DFT results

| crystal | space group | system | theory | remark | result |
|---|---|---|---|---|---|
| TlSe-type InGaTe2 | - | Ta atom occupying an In lattice site (TaIn), sublattice concentration 1/8 | vdW-DF2 | doubtful: it includes the strain energy of another functional's geometry | energy of substitution 4.32 eV |
| Fr3K2AgSb2 | #166 | neutral vacant K site (VK), 32 atoms per supercell | PBE0 | doubtful: the k-mesh, or the interpolation on it, may be too coarse | calculated width of the largest electronic gap close to E_F 0.968 eV |
| RhPt2B | #59 | neutral vacant Pt site (VPt), vs. pure elements, 32 atoms/cell | r²SCAN+SOC | doubtful: it includes the strain energy of another functional's geometry | formation enthalpy 1.23 eV |
| Rh4LiSn7 | #74 | large pair separation | DFT-LDA | doubtful: it includes the strain energy of another functional's geometry | pair interaction energy (negative = attractive) 0.225 eV |